LDA predicts that InCl3 (C2/m) (remark: doubtful: it includes the strain energy of another functional's geometry) has a heat of formation of -1.31 eV per atom. Measurements on InCl3 (C2/m) find a formation enthalpy of -128.5 kcal/mol (298 K).

LDA predicts that the (110) surface of Zr3Fe2Cu (P4/mmm) (4.4 Å film) has a WF of 4.01 eV.

HSE06 gives the (10-10) face of trigonal intermetallic Ru2RhAl3 (No. 164) (7.3 Å thick layer) a WF of 4.46 eV.

WC gives the (010) face of monoclinic SrTlO2Br (No. 11) (8.7 Å thick layer) an IP of 5.36 eV.